Simulation summary

InGaAl2O6 in R3 / MACE-MPA-0 (machine-learned potential) / c44 82.26 GPa / Hill-averaged Poisson ratio 0.291 / polycrystalline longitudinal elastic wave velocity vl 7.630 km s⁻¹ / S-wave velocity of the polycrystalline material 4.143 km s⁻¹ / Debye temperature from elastic constants 637.7 K
SnTa₃Se₆ in P6₃/mcm / MACE-MPA-0 (machine-learned potential) / c44 23.89 GPa / Hill-averaged Poisson ratio 0.270 / polycrystalline longitudinal elastic wave velocity vl 3.590 km s⁻¹ / S-wave velocity of the polycrystalline material 2.015 km s⁻¹ / Debye temperature from elastic constants 230.7 K
SnSi₂Ge₃ in P3m1 / GFN1-xTB (tight binding) / c44 22.40 GPa
TiHf₂CN₂ in I4mm / MACE-MPA-0 (machine-learned potential) / c44 161.6 GPa / Hill-averaged Poisson ratio 0.241 / polycrystalline longitudinal elastic wave velocity vl 6.871 km s⁻¹ / S-wave velocity of the polycrystalline material 4.014 km s⁻¹ / Debye temperature from elastic constants 591.2 K
AlGaInN₃ in P3m1 / PET-OMat-S (machine-learned potential) / c44 68.62 GPa / Hill-averaged Poisson ratio 0.269 / HV (empirical estimate) 12.42 GPa / polycrystalline longitudinal elastic wave velocity vl 6.880 km s⁻¹ / S-wave velocity of the polycrystalline material 3.867 km s⁻¹ / Debye temperature from elastic constants 548.3 K
Pd₂Lu₂Si in P4/mbm / PET-OMat-S (machine-learned potential) / c44 44.45 GPa / Hill-averaged Poisson ratio 0.353 / polycrystalline longitudinal elastic wave velocity vl 3.737 km s⁻¹ / S-wave velocity of the polycrystalline material 1.782 km s⁻¹ / Debye temperature from elastic constants 221.3 K
Ni₈PtMn₃ in P4/mmm / PET-OMat-S (machine-learned potential) / c44 130.9 GPa
ordered Mg₀.₅Cd₀.₅S in R3m / SevenNet-0+D3(BJ) (machine-learned potential) / c44 15.32 GPa / Hill-averaged Poisson ratio 0.362 / polycrystalline longitudinal elastic wave velocity vl 4.836 km s⁻¹ / S-wave velocity of the polycrystalline material 2.246 km s⁻¹ / Debye temperature from elastic constants 262.2 K
Zn₄MgSe₃Te₂ in R3m / SevenNet-l3i5 (machine-learned potential) / c44 17.07 GPa
NiCoRu in I4mm / PET-OMat-S (machine-learned potential) / c44 161.2 GPa / Hill-averaged Poisson ratio 0.252 / polycrystalline longitudinal elastic wave velocity vl 5.721 km s⁻¹ / S-wave velocity of the polycrystalline material 3.295 km s⁻¹ / Debye temperature from elastic constants 478.8 K
PbB₂GeO₆ in R3̄ / SevenNet-0 (machine-learned potential) / c44 35.86 GPa / Hill-averaged Poisson ratio 0.314 / polycrystalline longitudinal elastic wave velocity vl 5.604 km s⁻¹ / S-wave velocity of the polycrystalline material 2.917 km s⁻¹ / Debye temperature from elastic constants 431.7 K
Ga₆In₂Se₅S₃ in P3m1 / SevenNet-0+D3(BJ) (machine-learned potential) / c44 7.00 GPa / Hill-averaged Poisson ratio 0.295
InBPSb in R3m, on the lattice of InBPAs / PBEsol / c44 25.15 GPa / Hill-averaged Poisson ratio 0.348 / polycrystalline longitudinal elastic wave velocity vl 5.469 km s⁻¹ / S-wave velocity of the polycrystalline material 2.641 km s⁻¹ / Debye temperature from elastic constants 330.1 K
NbTa₆C₇ in R3̄m / PET-MAD-S 1.6 (machine-learned potential) / c44 203.0 GPa / Hill-averaged Poisson ratio 0.267 / polycrystalline longitudinal elastic wave velocity vl 5.667 km s⁻¹ / S-wave velocity of the polycrystalline material 3.196 km s⁻¹ / Debye temperature from elastic constants 474.0 K
Cu₃Co in I4/mmm / PET-OMat-S (machine-learned potential) / c44 89.13 GPa / Hill-averaged Poisson ratio 0.337 / polycrystalline longitudinal elastic wave velocity vl 5.010 km s⁻¹ / S-wave velocity of the polycrystalline material 2.486 km s⁻¹ / Debye temperature from elastic constants 366.9 K
Ga₄C₃ in R3̄m / PET-OMAD-S (machine-learned potential) / c44 81.94 GPa / Hill-averaged Poisson ratio 0.236 / polycrystalline longitudinal elastic wave velocity vl 6.541 km s⁻¹ / S-wave velocity of the polycrystalline material 3.846 km s⁻¹ / Debye temperature from elastic constants 549.0 K
Cd₆SSe₂Te₃ in P3m1 / Stillinger-Weber (force field) / c44 23.28 GPa / Hill-averaged Poisson ratio 0.279 / polycrystalline longitudinal elastic wave velocity vl 3.769 km s⁻¹ / S-wave velocity of the polycrystalline material 2.086 km s⁻¹ / Debye temperature from elastic constants 222.2 K
B2 AgMg in Pm3̄m / r2SCAN+rVV10 / c44 57.17 GPa / Hill-averaged Poisson ratio 0.302 / polycrystalline longitudinal elastic wave velocity vl 4.391 km s⁻¹ / S-wave velocity of the polycrystalline material 2.339 km s⁻¹ / Debye temperature from elastic constants 298.2 K [measured: C44 = 48 GPa (B2, single crystal, 298 K)]
CuRu in P3m1 / MACE-MPA-0 (machine-learned potential) / c44 71.29 GPa / Hill-averaged Poisson ratio 0.319 / polycrystalline longitudinal elastic wave velocity vl 5.475 km s⁻¹ / S-wave velocity of the polycrystalline material 2.824 km s⁻¹ / Debye temperature from elastic constants 399.0 K
RuFe2Co in P4/mmm / MACE-MPA-0 (machine-learned potential) / c44 132.9 GPa
CuInSe₂ (copper indium selenide) in R3m / PET-OMat-S (machine-learned potential) / c44 14.26 GPa
SnHgSeTe in R3m / SevenNet-l3i5 (machine-learned potential) / c44 5.21 GPa
Ti₂Al₃ in R3̄m / PBE / c44 66.65 GPa / Hill-averaged Poisson ratio 0.261 / polycrystalline longitudinal elastic wave velocity vl 6.926 km s⁻¹ / S-wave velocity of the polycrystalline material 3.938 km s⁻¹ / Debye temperature from elastic constants 507.5 K
BaTiCO in P3m1 / SevenNet-0 (machine-learned potential) (remark: doubtful: it relaxed to a cell whose proportions differ from the given one's by over 8%) / c44 28.08 GPa / Hill-averaged Poisson ratio 0.369 / polycrystalline longitudinal elastic wave velocity vl 4.983 km s⁻¹ / S-wave velocity of the polycrystalline material 2.272 km s⁻¹ / Debye temperature from elastic constants 288.1 K
rock salt zirconium mononitride / PBE / c44 119.0 GPa / Hill-averaged Poisson ratio 0.253 / polycrystalline longitudinal elastic wave velocity vl 7.931 km s⁻¹ / S-wave velocity of the polycrystalline material 4.563 km s⁻¹ / Debye temperature from elastic constants 657.0 K [measured: C44 = 138 GPa (rock salt), Poisson's ratio = 0.25, Debye temperature = 515 K (B1, calorimetric, computed per mole of metal atoms only, low-temperature specific heat)]
Ga₃As₂P in P3m1, on the lattice of In3As2P / GFN1-xTB (tight binding) / c44 22.75 GPa / Hill-averaged Poisson ratio 0.155 / polycrystalline longitudinal elastic wave velocity vl 3.876 km s⁻¹ / S-wave velocity of the polycrystalline material 2.476 km s⁻¹ / Debye temperature from elastic constants 268.3 K
SnZn₂GeO₆ in R3 / SevenNet-l3i5 (machine-learned potential) / c44 71.87 GPa
Co₃IrSi₄ in R3 / GFN1-xTB (tight binding) / c44 67.26 GPa / Hill-averaged Poisson ratio 0.337 / polycrystalline longitudinal elastic wave velocity vl 5.629 km s⁻¹ / S-wave velocity of the polycrystalline material 2.790 km s⁻¹ / Debye temperature from elastic constants 403.2 K
Ga₂InAs₃ in P3m1 / GFN1-xTB (tight binding) / c44 20.09 GPa / Hill-averaged Poisson ratio 0.325 / HV (empirical estimate) 3.543 GPa / polycrystalline longitudinal elastic wave velocity vl 4.094 km s⁻¹ / S-wave velocity of the polycrystalline material 2.085 km s⁻¹ / Debye temperature from elastic constants 239.3 K
AuCu3-type Pt₃Y / PW91 / c44 87.22 GPa / Hill-averaged Poisson ratio 0.317 / polycrystalline longitudinal elastic wave velocity vl 4.066 km s⁻¹ / S-wave velocity of the polycrystalline material 2.106 km s⁻¹ / Debye temperature from elastic constants 270.2 K
ScInO3 in R-3c / SevenNet-l3i5 (machine-learned potential) / c44 56.82 GPa / Hill-averaged Poisson ratio 0.326 / polycrystalline longitudinal elastic wave velocity vl 6.096 km s⁻¹ / S-wave velocity of the polycrystalline material 3.101 km s⁻¹ / Debye temperature from elastic constants 442.8 K
rock salt tantalum monocarbide in Fm3̄m / PBE / c44 187.1 GPa / Hill-averaged Poisson ratio 0.220 / polycrystalline longitudinal elastic wave velocity vl 6.605 km s⁻¹ / S-wave velocity of the polycrystalline material 3.959 km s⁻¹ / Debye temperature from elastic constants 585.4 K [measured: C44 = 153 GPa (B1, single crystal, ultrasonics), Poisson's ratio = 0.24 (298 K), Debye temperature = 616 K (NaCl type, calorimetric)]